{"formula": "LiRa2Fe2N3", "sg": "C2/c", "xc": "DFT (r2SCAN)", "distance between the nearest iron and nitrogen atoms [Å]": 1.87, "distance between the nearest lithium and nitrogen atoms [Å]": 1.97, "distance between the nearest radium and nitrogen atoms [Å]": 2.83}
{"formula": "Bi2S2BrCl", "sg": "Pmm2", "xc": "r2SCAN+rVV10", "convex hull distance ΔE_hull [meV atom⁻¹]": 61, "cohesive energy per atom [eV/atom]": 3.02, "density [g/cm³]": 5.69, "spin-orbit-corrected formation energy per atom [eV/atom]": -0.561}
{"formula": "YbFe2Al10", "sg": "Cmcm", "xc": "DFT (r2SCAN)", "remark": "metallic, and in good metals electrons carry most of the heat", "Pugh's ductility index (B/G)": 1.32, "longitudinal speed of sound [km s⁻¹]": 6.55, "transverse sound velocity [km s⁻¹]": 4.03, "average sound velocity [km s⁻¹]": 4.44, "T_Debye [K]": 533, "minimum lattice thermal conductivity κ_min [W/(m·K)]": 1.3}
{"formula": "Ca3PbPo4", "sg": "Pmmm", "xc": "r2SCAN+rVV10 shifted to the HSE06 gap", "theoretical blueshift of the absorption onset from the bandgap [eV]": 0.00, "direct-transition absorption onset at α = 10 × 10⁴ cm⁻¹ [eV]": 1.82, "ideal solar conversion efficiency of a 0.5 micron thick PV cell without phonon-assisted absorption [%]": 29.1}